DFT results

Compound, Symmetry, Functional, Result
SrMo2O4, P21/m, r2SCAN+U, heat of formation -2.31 eV/atom
trigonal Ca₉Sb₂Si₃, #164, hybrid DFT (HSE06), calculated min. direct gap 1.23 eV